Calculated properties

a Ge dangling bond (backed by two Si and one Ge) with N in place of the Ge near the interface of SiO2 on relaxed Si0.5Ge0.5(001), 0.9 Å into the Si0.5Ge0.5 from interface 1 / TASK (remark: one site in one model; a metastable level in HSE06; the same calculation in HSE06 missed its lab check) / E(0/-1) − E<sub>V</sub>, with E<sub>V</sub> of Si<sub>0.5</sub>Ge<sub>0.5</sub>: 0.82 eV / E(-1/-2) − E<sub>V</sub>, with E<sub>V</sub> of Si<sub>0.5</sub>Ge<sub>0.5</sub>: 0.89 eV